First-principles data

HSE06 run on La2ZnNiO6 (space group C2/m) finished: computed electronic band gap = 2.06 eV
r2SCAN+rVV10 run on C20H10Cl2N2O2 (space group P-1) finished: computed electronic band gap = 1.48 eV